## adsorbed HCOO on Rh(211) bearing 1.7 preadsorbed 1,1,1,5,5,5-hexafluoroacetylacetonate (hfac) groups per nm², 1.78 nm² cell, hfac: hexafluoroacetylacetonate
RPBE//rev-vdW-DF2 results
remark: the same calculation in rev-vdW-DF2 missed its lab check on clean surfaces; the layer has a lower arrangement that the search missed; the search may have missed a lower arrangement of the layer
formation energy relative to H₂O(g), CH₄(g) and H₂(g): 1.47 eV